First-principles data

A (101)-oriented surface of BaRu2Si2 (barium ruthenium silicide) (space group Fddd) was studied in DFT (r2SCAN), where its vacuum work function equals 3.63 eV.
HgBe4I10 (space group I-4) was studied in hybrid DFT (HSE06), where its κL along the highest-κL direction (BTE, HSE06, 300 K) equals 0.24 W/mK.
Within DFT (r2SCAN), BeSr4Si3B2O14 (space group P1) is found to have a cell volume per atom of 11.8 Å³/atom.
Al5Se8 (space group F-43m) was studied in r2SCAN+rVV10, where its mass density equals 4.53 g/cm3, its E_compound − E_competing phases equals 68 meV atom⁻¹, its cohesion energy equals 3.99 eV per atom and its density of states at the Fermi energy equals 0.59 per eV per atom.
Ni2MnS3 (nickel manganese sulfide) (space group Imm2) was studied in Meep, on r2SCAN, where its wire grid polarizer contrast ratio at 193 nm equals 30.2 dB and its wire-grid transmission for the passed polarisation at 193 nm equals 30 %.
Within DFT (r2SCAN), Ti4NbN5 (titanium niobium nitride) (space group I4/m) is found to have a bulk elastic modulus of 302 GPa.
BiNi2Zr2KSb2 (space group P3m1) was studied in DFT (r2SCAN), where its bulk elastic modulus equals 56 GPa.
Within DFT (r2SCAN), TiSnF6 (space group P1) is found to have an optical permittivity ε_opt of 2.89, a frequency of the lowest-lying optic mode at the zone centre of 37 cm^-1, a highest Γ-point phonon frequency including LO–TO splitting of 720 cm^-1 and an average frequency of the IR-active modes of 53 cm^-1.
YMoO3 (yttrium molybdenum oxide) (space group Pnma) was studied in r2SCAN+U, where its heat of formation equals -2.96 eV per atom.
Within harmonic phonons in HSE06 (as a correction to r2SCAN's), Ta2Os4ZnSn intermetallic (space group P4/mmm) (element: Sn) is found to have a 1D u_rms (Sn, 0 K, HSE06) of 0.0291 Å and a 1D u_rms (Sn, 298 K, HSE06) of 0.052 Å.
BeAs (space group Cmcm) was studied in DFT (r2SCAN), where its cell volume per atom equals 17.8 Å³/atom.
Within HSEsol, Mg2TaCu3As4 (magnesium tantalum copper arsenide) (space group P-42m) is found to have an optical permittivity ε_opt of 8.99, a frequency of the lowest-lying optic mode at the zone centre of 72 cm^-1 and a highest Γ-point phonon frequency including LO–TO splitting of 316 cm^-1.